Calculated properties

When the (100) surface of Ni3GeSe4 (I-42m) (13.4 Å film) is calculated with MACE-MPA-0 (machine-learned potential), the surface energy γ is 0.56 J/m^2.
We ran vdW-DF2 on the (010) surface of NiCu5 (Amm2) (5.0-Å-thick slab) (remark: doubtful: it includes the strain energy of another functional's geometry) and found that its surface energy γ is 1.12 J/m^2.
We ran HSE12 on the (010) surface of Au8Ag3Al2 (Cmmm) (22.4-Å-thick slab) (remark: doubtful: it includes the strain energy of another functional's geometry) and found that its surface energy γ is 1.10 J/m^2.
When the (110) surface of MoRu3Si2 (P4/mmm) (8.1-Å-thick slab) is calculated with PET-OMAD-S (machine-learned potential), the surface energy γ is 2.43 J/m^2.
When the (100) surface of Ba6Mg2In (Fmmm) (6.1 Å film) is calculated with r2SCAN, the surface energy γ is 0.37 J/m^2.
We ran r2SCAN on the (001) surface of GdBiO4 (P21/c) (7.7-Å-thick slab) and found that its surface energy γ is 1.17 J/m^2.
When the (10-10) surface of Sc3CoIn3Ge2 (P-62m) (6.1 Å film) is calculated with r2SCAN, the surface energy γ is 1.08 J/m^2.
When the (11-20) surface of ordered ScAs0.5Sb0.5 (R-3m) (3.9-Å-thick slab) is calculated with r2SCAN, the surface energy γ is 1.01 J/m^2.
When the (100) surface of WTiO4 (P21212) (9.3-Å-thick slab) is calculated with r2SCAN, the surface energy γ is 1.25 J/m^2.
We ran LDA on the (11-20) surface of Cd4ZnSe5 (R3m) (8.5 Å film) (remark: doubtful: it includes the strain energy of another functional's geometry) and found that its surface energy γ is 0.40 J/m^2.
We ran HSE06 on the (11-20) surface of Cs2PdTeO6 (P-3m1) (9.6-Å-thick slab) and found that its surface energy γ is 0.25 J/m^2.
When the (100) surface of RbCa2Cl5 (Immm) (8.4 Å film) is calculated with HSE06, the surface energy γ is 0.19 J/m^2.
When the (10-10) surface of Sc4Ru3Ga (R-3m) (5.2-Å-thick slab) is calculated with WC (remark: doubtful: it includes the strain energy of another functional's geometry), the surface energy γ is 2.12 J/m^2.
We ran MACE-MPA-0 (machine-learned potential) on the (100) surface of Rb2RuCl4Br2 (I4/mmm) (14.2-Å-thick slab) and found that its surface energy γ is 0.09 J/m^2.
We ran PET-MAD-S 1.6 (machine-learned potential) on the (101) surface of ThCr2Si2-type BaRh2As2 (7.7-Å-thick slab) and found that its surface energy γ is 0.88 J/m^2.
We ran PBEsol on the (010) surface of YNbO4 (P2/c) (10.8-Å-thick slab) and found that its surface energy γ is 1.44 J/m^2.